DFT results

With transition-state theory on ωB97M-V//r²SCAN+rVV10, we obtain for MoO2Cl2 adsorbed on a full inhibitor layer of acetylacetone (enol) (bound by Hacac + OH* → C5H7O2* + H2O; 0.7 per nm²) on methylated amorphous SiO2 as a model for SiOCH, with 2.8 Si–CH3 nm⁻² and 1.4 OH nm⁻² (surface cell area 1.45 nm²) (remark: not checked against measurements; one patch of a glass that a learned potential made; the slab may have a lower form; with estimated vibrations) a log10 of the rate constant of molecular desorption in s⁻¹ (250 °C) of 12.9. With transition-state theory on optB88-vdW//r²SCAN+rVV10, we obtain for tetrakis(ethylmethylamido)hafnium adsorbed on a full inhibitor layer of ethanol (bound by EtOH → C2H5O* + ½ H2; 6.7 per nm²), less one molecule per cell, on clean (110) surface of tungsten (surface cell area 1.48 nm²) (remark: not checked against measurements; the reference layer relaxed to a lower form; with estimated vibrations) a log10 of the rate constant of molecular desorption in s⁻¹ (150 °C) of 9.1, a log10 of the rate constant of molecular desorption in s⁻¹ (250 °C) of 11.3 and a log10 of the rate constant of molecular desorption in s⁻¹ (350 °C) of 12.7. Calculations on butanethiol adsorbed on TiN(111) capped with a complete NH layer in place of the next N layer (surface cell area 0.93 nm²) with transition-state theory on rev-vdW-DF2//r²SCAN+rVV10 (remark: not checked against measurements) yield a log10 of the rate constant of molecular desorption in s⁻¹ (150 °C) of 12.2. Calculations on bis(ethylcyclopentadienyl)ruthenium adsorbed on a full inhibitor layer of pivalic acid (bound by tBuCOOH + NH2* → C5H9O2* + NH3; 3.4 per nm²) on amorphous Si3N4 surface with 4.3 NH2 nm⁻² and 4.3 NH nm⁻² (surface cell area 1.16 nm²) with transition-state theory on ωB97M-V//r²SCAN+rVV10 (remark: not checked against measurements; one patch of a glass that a learned potential made; the slab has a lower form; with estimated vibrations) yield a log10 of the rate constant of molecular desorption in s⁻¹ (150 °C) of 10.8 and a log10 of the rate constant of molecular desorption in s⁻¹ (250 °C) of 12.3. Calculations on HfCl4 adsorbed on a full inhibitor layer of ethanethiol (bound by EtSH → C2H5S* + ½ H2; 6.3 per nm²) on clean (0001) surface of ruthenium (surface cell area 1.57 nm²) with transition-state theory on optB88-vdW//r²SCAN+rVV10 (remark: not checked against measurements; with estimated vibrations) yield a log10 of the rate constant of molecular desorption in s⁻¹ (150 °C) of 12.7. With transition-state theory on optB88-vdW//r²SCAN+rVV10, we obtain for Mo(CO)6 adsorbed on a full inhibitor layer of hexanethiol (bound by HexSH + OH* → C6H13S* + H2O; 4.5 per nm²) on a-Al2O3 slab with 7.2 surface OH per nm² (surface cell area 1.11 nm²) (remark: not checked against measurements; one patch of a glass that a learned potential made; the slab has a lower form; with estimated vibrations) a log10 of the rate constant of molecular desorption in s⁻¹ (150 °C) of 10.3, a log10 of the rate constant of molecular desorption in s⁻¹ (250 °C) of 11.5 and a log10 of the rate constant of molecular desorption in s⁻¹ (350 °C) of 12.3. With transition-state theory on optB88-vdW//r²SCAN+rVV10, we obtain for tricarbonyl(trimethylenemethane)ruthenium adsorbed on a full inhibitor layer of 1,3-dimethylimidazol-2-ylidene (bound by IMe → C5H7N2* + ½ H2; 3.4 per nm²) on bare Cu(111) (1.48 nm² cell) (remark: not checked against measurements; with estimated vibrations) a log10 of the rate constant of molecular desorption in s⁻¹ (150 °C) of 11.6 and a log10 of the rate constant of molecular desorption in s⁻¹ (250 °C) of 12.8. With transition-state theory on ωB97M-V//r²SCAN+rVV10, we obtain for H2 adsorbed on noncrystalline HfO2 having OH at an areal density of 6.7 per nm², plus the surface species produced by Ru(dmbd)(CO)3 → Ru(dmbd)(CO)2* + CO (surface cell area 1.19 nm²) (remark: not checked against measurements; one patch of a glass that a learned potential made; the precursor's own reaction is doubtful) a log10 of the rate constant of molecular desorption in s⁻¹ (150 °C) of 12.9, a log10 of the rate constant of molecular desorption in s⁻¹ (250 °C) of 12.9, a log10 of the rate constant of molecular desorption in s⁻¹ (350 °C) of 12.9 and a log10 of the rate constant of molecular desorption in s⁻¹ (450 °C) of 12.9. With transition-state theory on rev-vdW-DF2//r²SCAN+rVV10, we obtain for H2 adsorbed on a full inhibitor layer of acetylacetone (enol) (bound by Hacac → C5H7O2* + ½ H2; 3.3 per nm²) on clean (110) surface of molybdenum (surface cell area 1.54 nm²) (remark: r2SCAN+rVV10 missed its lab check on layers' densities and losses) a log10 of the rate constant of molecular desorption in s⁻¹ (150 °C) of 12.2, a log10 of the rate constant of molecular desorption in s⁻¹ (250 °C) of 12.1, a log10 of the rate constant of molecular desorption in s⁻¹ (350 °C) of 12.1 and a log10 of the rate constant of molecular desorption in s⁻¹ (450 °C) of 12.0. Calculations on Mo(CO)6 adsorbed on Cl-passivated Si(100)-2×1 with each dimer atom bonded to one Cl (surface cell area 1.18 nm²) with transition-state theory on optB88-vdW//r²SCAN+rVV10 (remark: not checked against measurements) yield a log10 of the rate constant of molecular desorption in s⁻¹ (150 °C) of 12.6.